DFT (r2SCAN) run on V_O in an amorphous-HfO2 stack between TiN(001) electrodes, 2.0 Å from the outermost atomic plane of the electrode at interface 1, coordinated by 2 Hf and 1 Ti, 8.6×10¹³ cm⁻² (remark: one site in one model) finished: ΔN_Bader of the electrode due to the defect (positive for electrons gained) = 0.57, distance between the closest Hf and Ti atoms across the vacancy = 2.94 Å
LAK run on N_O in orthorhombic Hf0.5Zr0.5O2 between TiN(111) electrodes with 5.6 extra O per nm², 6.3×10¹³ defects/cm² in orthorhombic Hf0.5Zr0.5O2, on sites bonded to 2 Hf and 1 Zr, 4.0 Å from the electrode's outermost atomic layer at interface 1 (remark: one site in one model) finished: ΔN_Bader of the electrode due to the defect (positive for electrons gained) = -0.39, charge state of the N atom by Bader charge partitioning = -1.73 e
hybrid DFT (HSE06) run on O interstitial in an electrode/dielectric/electrode stack of (010)-oriented monoclinic ZrO2 between TiN(001), separation of 2.1 Å from the electrode's top atomic plane facing interface 2, areal concentration 9.2×10¹³ cm⁻² (remark: one site in one model; the defect moves or rebonds away from this site) finished: ΔN_Bader of the electrode due to the defect (positive for electrons gained) = -0.63, charge state of the O atom by Bader charge partitioning = -1.40 e